- rhombohedral Bi2ScAlO6 (#146), +1.5% biaxial strain in the (0001) plane, other dimensions held: r²SCAN mean distance to the nearest neighbour 2.016 Å, shortest distance from Al to its first shell of neighbours 1.904 Å, longest distance from Al to its first shell of neighbours 1.998 Å